| Formula | Symmetry | Case | Theory | Remark | Result | measured |
|---|---|---|---|---|---|---|
| Pb3Sn2Se4Te | R3m | - | LDA | - | lowest optical phonon frequency at Γ (imaginary shown as negative) 17.67 cm-1 | - |
| SnSb2Te4 | R-3m, rhombohedral | - | r2SCAN+rVV10 | - | lowest optical phonon frequency at Γ (imaginary shown as negative) 33.73 cm-1 | - |
| BaLaMg2 | P4/mmm, tetragonal | - | HSE | - | lowest optical phonon frequency at Γ (imaginary shown as negative) -31.04 cm-1 | - |
| aluminum nitride | - | under biaxial strain of -2.4% in the (10-10) plane | GGA-PBEsol | - | lowest optical phonon frequency at Γ (imaginary shown as negative) 234.1 cm-1; average lattice thermal conductivity at room temperature 352.9 W/m-K; basal-plane (⊥ c) lattice thermal conductivity at room temperature 358.3 W/m-K; lattice thermal conductivity in the c direction at room temperature 341.9 W/m-K; κl,avg (300 K, no isotope scattering) 353.3 W/m-K | unstrained AlN (2H, P63mc): thermal conductivity 2.85 W/(cm K); unstrained AlN (P63mc): thermal conductivity 285 W/(m K) (300 K); unstrained AlN (wurtzite, P63mc): thermal conductivity 180 W/(m K) (ceramic) |
| LiAgMoO4 | I-4, tetragonal | - | BEEF-vdW | - | lowest optical phonon frequency at Γ (imaginary shown as negative) 63.48 cm-1 | - |
| PbAu2ZnGa | P3m1, trigonal | - | PET-MAD-S 1.6 (machine-learned potential) | doubtful: it relaxed to a cell whose proportions differ from the given one's by over 8% | lowest optical phonon frequency at Γ (imaginary shown as negative) 26.58 cm-1 | - |
| KNa2VO4 | I-42m, tetragonal | - | GGA-PBEsol | - | lowest optical phonon frequency at Γ (imaginary shown as negative) 106.3 cm-1; average ε∞ 2.858; directionally averaged long-wavelength refractive index 1.691; optical anisotropy Δn (ne − no) 0.006 | - |
| Cd2GeSe4 | I-42m, tetragonal | under biaxial strain of +0.8% in the (001) plane | GGA-PBEsol | - | lowest optical phonon frequency at Γ (imaginary shown as negative) 51.31 cm-1; average ε∞ 7.276; directionally averaged long-wavelength refractive index 2.697 | - |
| Hg5STe4 | Imm2, orthorhombic | - | GGA-PBEsol | - | lowest optical phonon frequency at Γ (imaginary shown as negative) 18.28 cm-1; average lattice thermal conductivity at room temperature 0.789 W/m-K; κl,avg (300 K, no isotope scattering) 0.790 W/m-K | - |
| mercuric telluride | P3221, trigonal | (11-20)-plane biaxial strain: +2%, cell clamped out of plane | PET-OMAD-S (machine-learned potential) | - | lowest optical phonon frequency at Γ (imaginary shown as negative) 13.75 cm-1 | - |
| beta-tin | - | (110)-plane biaxial strain: +2%, cell clamped out of plane | PET-OMAD-S (machine-learned potential) | - | lowest optical phonon frequency at Γ (imaginary shown as negative) 39.80 cm-1 | - |
| Ca2MgGa3 | R-3m, rhombohedral | - | HSE | - | lowest optical phonon frequency at Γ (imaginary shown as negative) 80.34 cm-1 | - |